Computed values

Fr₃P (P6₃/mmc) | r2SCAN+rVV10 | V/N: 48.0 Å^3/atom
AsS₂ (P2₁) | r2SCAN+rVV10 | hole effective mass along the b axis: 0.49 mₑ | valence-band hole effective mass at an angle of 14° to the reciprocal axis c*: 1.4 mₑ | hole eff. mass (14° from a): 3.2 mₑ
La₂Rh₃AuAs₄ (P-4m2) | r²SCAN | zz component of the La electric-field-gradient tensor in its principal axis system: 1.20 ×10²¹ V/m² | η of the EFG at La: 0.23 | magnitude of the La quadrupole coupling constant: 5.98 MHz | maximum lanthanum nuclear quadrupole resonance (NQR) frequency: 1.27 MHz
LiRh₃ (Imm2) | r²SCAN | ρλ product along the least favorable axis: 10.1 ×10⁻¹⁶ Ω m²
TlOsHCl6 (Cm) | r2SCAN+rVV10 | magnetization M: 0.00 μB per atom
C₂₄H₃₀Ho₂O₁₈P₆ (P-1) | r2SCAN+rVV10 shifted to the HSE06 gap (remark: 4f levels left out) | direct absorption onset at α = 1 μm⁻¹: 5.02 eV | calculated offset of the absorption onset above the band gap: 0.11 eV | direct absorption onset at α = 10 μm⁻¹: 5.10 eV | absorption coefficient at 589 nm from direct transitions: 0.00 per μm | ideal PCE at 0.5 μm absorber thickness (direct transitions only): 0.0 %
CoNi₅Zn₄ (P4/mmm) | r²SCAN | magnetic polarization J: 0.30 T | spin polarization ratio at the Fermi level: -26 %
CaLa₂CoO₆ (P2₁/c) | HSE | calculated E_g: 3.10 eV